AuCoSe4 (space group P2/m) was studied in r2SCAN, where its absorption of a small sphere in water (400 to 700 nm) equals 12 μm²/μm³ and its absorption of a small sphere in water (700 to 1350 nm) equals 2.4 μm²/μm³.

Within r2SCAN, Zn2RhMg8 (space group C2/m) is found to have an absorption of a small sphere in water (400 to 700 nm) of 12 μm²/μm³ and an absorption of a small sphere in water (700 to 1350 nm) of 3.7 μm²/μm³.

divanadium phosphide (space group Pnma) was studied in r2SCAN, where its absorption of a small sphere in water (400 to 700 nm) equals 13 μm²/μm³ and its absorption of a small sphere in water (700 to 1350 nm) equals 4.6 μm²/μm³.

Au4Ba3Sb4 (space group Immm) was studied in r2SCAN+rVV10, where its absorption of a small sphere in water (400 to 700 nm) equals 17 μm²/μm³ and its absorption of a small sphere in water (700 to 1350 nm) equals 9.3 μm²/μm³.

Sn2Au5Sb2 (space group C2/m) was studied in r2SCAN+rVV10, where its absorption of a small sphere in water (400 to 700 nm) equals 13 μm²/μm³ and its absorption of a small sphere in water (700 to 1350 nm) equals 4.4 μm²/μm³.

Ru2LaB2 (space group I4/mmm) was studied in r2SCAN, where its absorption of a small sphere in water (400 to 700 nm) equals 12 μm²/μm³ and its absorption of a small sphere in water (700 to 1350 nm) equals 6.3 μm²/μm³.

Within r2SCAN, BaSn3 (space group R-3m) is found to have an absorption of a small sphere in water (400 to 700 nm) of 13 μm²/μm³ and an absorption of a small sphere in water (700 to 1350 nm) of 4.5 μm²/μm³.

Within r2SCAN, VCrB (space group Cmcm) is found to have an absorption of a small sphere in water (400 to 700 nm) of 9.0 μm²/μm³ and an absorption of a small sphere in water (700 to 1350 nm) of 2.8 μm²/μm³.